DFT results

We ran dielectric-dependent PBE0 on amorphous Be0.5Hf0.5O0.91N0.39 on Si (remark: a learned potential made the glass; this method failed its lab check) and found that its calculated E$_g$,ins is 4.784 eV.
We ran dielectric-dependent PBE0 on amorphous Ca0.9Al0.1O1.05 on GaN (remark: a learned potential made the glass) and found that its calculated E$_g$,ins is 5.298 eV.
When amorphous La0.5Sc0.5O0.91N0.39 on GaN is calculated with dielectric-dependent PBE0 (remark: a learned potential made the glass), the calculated E$_g$,ins is 3.601 eV.
We ran dielectric-dependent PBE0 on the monolayer WSe$_2$/Hf$_{0.6}$Sc$_{0.4}$O$_{1.8}$ interface (remark: a learned potential made the glass; this method failed its lab check) and found that its calculated E$_g$,ins is 6.074 eV.
We ran dielectric-dependent PBE0 on amorphous Ga0.9Zr0.1O1.55 on monolayer WS2 (remark: a learned potential made the glass; this method failed its lab check) and found that its calculated E$_g$,ins is 4.924 eV.
We ran dielectric-dependent PBE0 on the GaN/BaO interface (remark: a learned potential made the glass) and found that its calculated E$_g$,ins is 3.696 eV.
We ran dielectric-dependent PBE0 on the InGaAs$_2$/B$_{0.8}$Ge$_{0.2}$O$_{1.37}$N$_{0.15}$ interface (remark: a learned potential made the glass; this method failed its lab check) and found that its calculated E$_g$,ins is 8.237 eV.
When the monolayer WS$_2$/Si$_{0.3}$Ti$_{0.7}$O$_2$ interface is calculated with dielectric-dependent PBE0 (remark: a learned potential made the glass; this method failed its lab check), the calculated E$_g$,ins is 5.901 eV.
We ran dielectric-dependent PBE0 on the InP/Ho$_2$O$_3$ interface (remark: a learned potential made the glass; this method failed its lab check; 4f levels left out) and found that its calculated E$_g$,ins is 5.244 eV.
We ran dielectric-dependent PBE0 on amorphous Sc0.8Ho0.2O1.09N0.27 on monolayer WSe2 (remark: a learned potential made the glass; this method failed its lab check; 4f levels left out) and found that its calculated E$_g$,ins is 4.447 eV.
When the GaSb/Ba$_{0.6}$Si$_{0.4}$O$_{1.2}$N$_{0.13}$ interface is calculated with dielectric-dependent PBE0 (remark: a learned potential made the glass; this method failed its lab check), the calculated E$_g$,ins is 5.182 eV.
When the 4H-SiC/La$_{0.8}$Si$_{0.2}$O$_{1.6}$ interface is calculated with dielectric-dependent PBE0 (remark: a learned potential made the glass), the calculated E$_g$,ins is 5.835 eV.
When the GaN/Mg$_{0.7}$Zr$_{0.3}$O$_{1.3}$ interface is calculated with dielectric-dependent PBE0 (remark: a learned potential made the glass), the calculated E$_g$,ins is 5.958 eV.
We ran dielectric-dependent PBE0 on amorphous Ta0.7In0.3O2.2 on 4H-SiC (remark: a learned potential made the glass) and found that its calculated E$_g$,ins is 5.412 eV.
When the GaSb/Ga$_{0.9}$Zr$_{0.1}$O$_{1.55}$ interface is calculated with dielectric-dependent PBE0 (remark: a learned potential made the glass; this method failed its lab check), the calculated E$_g$,ins is 4.924 eV.
We ran dielectric-dependent PBE0 on the GaN/Ta$_{0.9}$Ge$_{0.1}$O$_{2.45}$ interface (remark: a learned potential made the glass) and found that its calculated E$_g$,ins is 5.770 eV.
We ran dielectric-dependent PBE0 on the GaN/Sc$_{0.8}$Zn$_{0.2}$O$_{1.4}$ interface (remark: a learned potential made the glass) and found that its calculated E$_g$,ins is 5.455 eV.
When the Si/Ta$_{0.8}$Hf$_{0.2}$O$_{2.4}$ interface is calculated with dielectric-dependent PBE0 (remark: a learned potential made the glass; this method failed its lab check), the calculated E$_g$,ins is 5.757 eV.
We ran dielectric-dependent PBE0 on the Si/Al$_{0.9}$Si$_{0.1}$O$_{1.55}$ interface (remark: a learned potential made the glass; this method failed its lab check) and found that its calculated E$_g$,ins is 7.501 eV.
We ran dielectric-dependent PBE0 on the InAlAs$_2$/Al$_{0.6}$Zr$_{0.4}$O$_{1.7}$ interface (remark: a learned potential made the glass; this method failed its lab check) and found that its calculated E$_g$,ins is 6.637 eV.
When the monolayer MoSe$_2$/TiN$_{0.36}$O$_{1.45}$ interface is calculated with dielectric-dependent PBE0 (remark: a learned potential made the glass; this method failed its lab check), the calculated E$_g$,ins is 3.437 eV.
We ran dielectric-dependent PBE0 on the monolayer WSe$_2$/B$_2$Ca$_2$O$_5$ interface (remark: a learned potential made the glass; this method failed its lab check) and found that its calculated E$_g$,ins is 7.245 eV.
We ran dielectric-dependent PBE0 on amorphous Nd0.6Ta0.4O1.16N0.5 on GaN (remark: a learned potential made the glass; 4f levels left out) and found that its calculated E$_g$,ins is 4.185 eV.
When the Ge$_7$Sn/MgSiO$_3$ interface is calculated with dielectric-dependent PBE0 (remark: a learned potential made the glass; this method failed its lab check), the calculated E$_g$,ins is 7.861 eV.